HSE06 gives WNi7 [#225] (+0.8% uniaxial strain along [111]) (remark: doubtful) a net moment of 0.15 μB/atom.

PBEsol+DMFT gives CoNi2Ge [#123] (on the lattice of CoNi2Sn) a largest lasting moment of a d shell in the paramagnet of 0.898 μB, a largest instantaneous moment of a d shell of 1.596 μB and a mass enhancement of the quasiparticles of 2.358.

LAK predicts that K2CdH4 [I4/mmm] has a calculated smallest direct gap of 3.489 eV.

HSE06+D3(BJ) gives Hf3TiS8 [R-3m] (remark: doubtful: it includes the strain energy of another functional's geometry) an energy of formation of -1.76 eV/atom.